Compound; Symmetry; Theory; Remark; Mixing enthalpy with respect to I4̄2d ZnCl₂ and I4̄2d MgCl₂ [meV/atom]
Cl8 Mg3 Zn1; C2; HSE; doubtful: it includes the strain energy of another functional's geometry; 0.726